{"formula": "HfCuZn", "sg": "P-6m2", "case": "(11-20) surface, 6.4 Å film", "xc": "DFT-r2SCAN", "surface energy per unit area [J/m^2]": 2.0}
{"formula": "TiTa5W6", "sg": "Immm", "case": "(001) surface, 6.8 Å film", "xc": "DFT-HSE06", "remark": "doubtful: it includes the strain energy of another functional's geometry", "surface energy per unit area [J/m^2]": 3.2}
{"formula": "MoRh₄Pt₄", "sg": "I4/mmm", "case": "(110)-oriented surface, film thickness 11.5 Å", "xc": "SevenNet-0 (machine-learned potential)", "surface energy per unit area [J/m^2]": 1.8}
{"formula": "LaZr₂Ir₂", "sg": "I4/mmm", "case": "(100)-oriented surface, film thickness 6.8 Å", "xc": "r2SCAN+SOC", "remark": "doubtful: it includes the strain energy of another functional's geometry", "surface energy per unit area [J/m^2]": 1.7}
{"formula": "LaNiGa3", "sg": "I-4m2", "case": "(100) surface, 6.3 Å film", "xc": "DFT-r2SCAN", "surface energy per unit area [J/m^2]": 1.1}
{"formula": "CrIr₂", "sg": "P6̄2m", "case": "(101̄0)-oriented surface, film thickness 12.4 Å", "xc": "PET-OMat-S (machine-learned potential)", "surface energy per unit area [J/m^2]": 2.6}
{"formula": "V₅MnRu₆", "sg": "Cmmm", "case": "(010)-oriented surface, film thickness 18.9 Å", "xc": "DFT-PBEsol", "remark": "not the ground state", "surface energy per unit area [J/m^2]": 2.8}
{"formula": "CoPTe", "sg": "P2₁/c", "case": "(010)-oriented surface, film thickness 11.5 Å", "xc": "DFT (LDA)", "remark": "doubtful: it includes the strain energy of another functional's geometry", "surface energy per unit area [J/m^2]": 1.3}